Simulation summary

compound	space group	system	theory	result
HfBeTl	Cmcm	(010) surface	r2SCAN+rVV10	electron work function 4.47 eV
YCu3Cr4O12	Im-3	-	r2SCAN+rVV10, without spin-orbit coupling, averaged at 300 K, over all directions	direction-averaged hole mass 2.52 m₀
monoclinic HgIn4Te2Se	P2/m, No. 10	(111) face	r2SCAN+rVV10	γ_surf 0.40 J m⁻²
Cu6MnWSe8	P-4m2	-	r2SCAN+rVV10	mass density 6.14 g/cm^3; formation energy ΔEcp relative to the most competing phases 22 meV atom⁻¹; cohesive energy 3.99 eV/atom; DOS(EF) 0.21 per eV per atom
tetragonal Pr3ScCo8Sb8	P4/mmm, No. 123	-	r2SCAN	formation energy -0.37 eV/atom
rhombohedral Hf2CN	R-3m, No. 166	-	RPA on RPBE's orbitals, for r2SCAN's lowest face	surface formation energy calculated within the random-phase approximation (RPA) 1.98 J m⁻²
Ti2SnC MAX phase	P63/mmc	-	r2SCAN	formation energy -0.80 eV/atom
orthorhombic SiS	Pnma, No. 62	-	HSE06	calculated band gap Eg 0.36 eV
Gd3Ga5O12	Ia-3d	interstitial Au	r2SCAN	change in cell volume induced by one extra gold atom 27.2 Å3; net spin moment change of the simulation cell after inserting one gold atom 1 Bohr magnetons
orthorhombic Nb2NiSi2	Immm, No. 71	(110) face, no spin	r2SCAN	γ_surf 2.39 J m⁻²
glaserite-type Rb3NaRu2O8	-	neutral point defect V_{O}, O-rich	r2SCANh	formation energy 1.91 eV
Mg2RhCu3	R-3m	(02-21) surface	r2SCAN+rVV10	electron work function 4.13 eV